Q: What does HSE06 give for Pt1 Ta8 in I4/mmm?
A: The calculated band gap is 0.00 eV.